Computed values

Compound  Space group  System  Theory  Remark  Result
ZrSiO4  I41/amd  P on Si's site, charge +1, atom: O with 1 P at 1.54 Å and 2 Zr at 2.23 to 2.36 Å, 1.5 Å from the defect  r²SCAN ΔSCF  such values missed their lab check  ΔEB(O 1s) relative to the perfect crystal 1.37 eV; O 1s BE shift due to initial-state effects, relative to the perfect lattice 1.18 eV; final-state contribution to the O 1s core-level shift relative to the perfect crystal 0.19 eV
reaction Si2Cl6* → 2 SiCl3* on Si-terminated NbSi2(10-12) precovered with 3.9 CH3O per nm²  -  1.53 nm² cell  RPBE//rev-vdW-DF2  the surface itself rearranges; the layer rearranges into a higher form than its reference, and a lower one may exist; an adsorbed state may be short-lived; only an estimate, as no saddle converged; the reactant is unbound in this method, so this means little  activation energy (Ea) relative to the adsorbed reactant state 1.74 eV
zinc-blende AlP  F-43m  interstitial W  HSE06  a lower state may be missing; this method missed its lab check  lowest stable charge state 0.00 e
H-passivated Si(100)-2×1 surface made up of H–Si–Si–H dimers  -  band of the symmetric Al-C stretch of CH3 bonded to Al (mixed with the rock of CH3 bonded to Al; one mode per cell) at the reacting site after the step Si-H* + AlMe3 → Si-AlMe2* + CH4, 1.2 nm² cell  PBEsol  not checked against measurements; the product may have lower forms; rough, from few k-points  absolute IR intensity A per cell (E ∥ surface, both directions summed) 11 km/mol
WO₂Cl₂* → WOCl₂* + O* on W(110)  -  -  r²SCAN+rVV10//rev-vdW-DF2  the same calculation in rev-vdW-DF2 missed its lab check; the saddle has no imaginary mode on a rigid slab; it probably has a faster way to split; further bonds break past the saddle  transition-state energy relative to the gas-phase reactant -4.38 eV
bare Cu(111)  -  ordered monolayer of the phosphonic acid C4H11O3P (R-PO(OH)2 → RPO3* + H2, R = butyl)  BEEF-vdW on rev-vdW-DF2 geometries  not checked against measurements; a small difference, which magnifies errors  reaction energy per additional molecule as coverage goes from 3.64 to 4.55 nm⁻² (negative if favourable) -2.1 eV
amorphous In-Ga-Zn oxide (In:Ga:Zn = 1:1:2)  -  O atom (bonded to 2 Ga and 1 Zn; 3.36 Å from the defect) at interstitial H (charge -1; as H on metal; nearest metals Zn at 1.7 Å, Zn at 1.7 Å, Ga at 2.5 Å, Zn at 3.0 Å and Ga at 3.2 Å)  HSE06 on r²SCAN geometries  such values missed their lab check; a learned potential made the glass; usually not the lowest form at this charge  ¹⁷O NMR quadrupolar coupling parameter C_Q -5.00 MHz
Al3Zr  I4/mmm  Mg on Al's site, the 4c Al site, D023 structure  r²SCAN + defect scattering theory  not checked against measurements  direction-averaged residual resistivity per atomic percent in the dilute limit 2.71 μΩ cm per at.%; a-axis residual resistivity per atomic percent in the dilute limit 1.65 μΩ cm per at.%; dilute-limit defect resistivity per at.% for current along c 4.82 μΩ cm per at.%
surface decomposition of CH₂OH* to CHOH* + H* on the Al termination of Al₃Ta(110)  -  -  r²SCAN+rVV10//rev-vdW-DF2  not checked against measurements  ΔE_rxn (species adsorbed separately) 1.14 eV
Si vacancy with added 2 H near the interface of SiO2 on 4H-SiC(11-20)  -  2.3 Å into the 4H-SiC from interface 1  r2SCAN  one site in one model; the defect moves or rebonds away from this site; not checked against measurements  binding energy (positive if bound) relative to 2 separate atoms of interstitial H 6.8 Å into the 4H-SiC (Fermi level at mid-gap of 4H-SiC) 7.35 eV
the gas-phase ion-pair formation e⁻ + TaCl5(SMe2) → TaCl4(SMe2)⁺ + Cl⁻ + e⁻  -  -  B2GP-PLYP-D3(BJ)//ωB97X-D3(BJ)  not checked against measurements  thermodynamic threshold (T = 0 K) 6.72 eV
S substituting for Si at the coincidence interface of C54 TiSi2(001) with two sheets of graphene  -  substituting on the most open Si site, one solute atom per 0.59 nm², matched at 1:4 surface cells, rotated by 0.1°, graphene strained by -2.8% and -3.4%, with a the shortest axis and c the longest  r²SCAN+rVV10  not checked against measurements; an idealized interface, with no sites tried inside the graphene  segregation energy E_seg (zero: solute substituting in bulk TiSi₂, negative: bound) -1.66 eV
hydroxylated alpha-phase Al₂O₃ (0001) with 15.3 × 10¹⁴ bridging OH groups per cm²  -  C atom (in C13H17HfO; bonded to H, 2 C and Hf; C-C 1.45 to 1.46 Å, C-Hf 2.49 Å) of the adsorbed product of the step O-H* + Hf(MeCp)2Me(OMe) → O-Hf(MeCp)2(OMe)* + CH4, coverage 0.73 per nm²  PBEsol ΔSCF on r²SCAN+rVV10 geometries  not checked against measurements; the product may have lower forms  core-level C 1s binding-energy shift (relative to C bonded to H, 2 C and Hf in gaseous Hf(MeCp)2Me(OMe), 1.42, 1.42 and 2.50 Å from its heavy neighbours) -2.75 eV
gaseous SiH3(StBu)  -  name: (tert-butanethiolato)silane  r²SCAN-D4//ωB97X-D3(BJ)  not checked against measurements; the ion is at best metastable  EA_ad -0.38 eV; VDE (anion) 1.17 eV
V_O defect in amorphous In-Ga-Zn oxide, In/Ga/Zn = 1/2/1  -  171-atom sample no. 5  r2SCAN  a learned potential made the glass; not checked against measurements; corrected for the glass's own relaxation  Em (long-range, from the deepest site), q = +2 1.54 eV
3C-silicon carbide  -  carbon-site indium, charge +2, 3 unpaired electrons  HSE06  its small supercell probably lowers the symmetry; from a small supercell, whose images affect the defect strongly  d_In–Si (4 nearest Si) 2.34 Å; harmonic indium–silicon stretch constant for the 4 closest silicon atoms 12.9 eV/Å²